Q: What does LDA give for a two-dimensional crystal of iron copper oxide (FeCuO) [No. 129] (1 ML) (remark: not the ground state)?
A: The magnetic moment is 0.68 μB per atom.

Q: What does HSE06 give for a two-dimensional crystal of zirconium tantalum selenide (Zr3TaSe8)?
A: The density of states within about 0.4 eV of the Fermi level is 0.238 states/eV per atom.

Task: estimate the r²SCAN result for MgHgSe2 [Pmn21].
Answer: volume 27.8 Å³ per atom

Task: estimate the PBEsol result for the (11-20) surface of CoCuSn2 [P-6m2] (10.0 Å film).
Answer: density of states within about 0.2 eV of the Fermi level 0.777 states/eV per atom, spin polarisation near the Fermi level -10.01 % and largest spin moment on one atom 0.982 μB